Calculated properties

Task: estimate the TASK result for an O vacancy with added N near the interface of orthorhombic Hf0.5Zr0.5O2(100) on amorphous Al2O3 (0.7 Å into the amorphous Al2O3 from interface 1) (remark: one site in one model; a metastable level in HSE06; the same calculation in HSE06 missed its lab check).
Answer: defect charge transition energy (0/-1) above the valence band edge of orthorhombic Hf0.5Zr0.5O2 1.72 eV